Simulation summary

Crystal & Method & Remark & Barrier to splitting adsorbed H2O in RPBE [eV] & Transition-state energy for splitting H2O in RPBE [eV] \\
\hline
B2 YZn(110) surface & RPBE & on (110), O nearest to Y, H to Zn & 0.28 & -0.29 \\